Simulation summary

[evGW0 from r²SCAN] triclinic Rb4SnO4 [P-1, triclinic]: lowest direct quasiparticle bandgap at the evGW₀ level = 5.12 eV
[evGW0 from r²SCAN] β-beryllium oxide: lowest direct quasiparticle bandgap at the evGW₀ level = 11.11 eV; vs experiment: BeO (P63mc): band gap = 10.6 eV
[evGW0 from r²SCAN] BaCaMgTe3 [Pnma]: lowest direct quasiparticle bandgap at the evGW₀ level = 3.22 eV
[evGW0 from r²SCAN] orthorhombic Mg6NbO8 [Cmmm, orthorhombic]: lowest direct quasiparticle bandgap at the evGW₀ level = 3.11 eV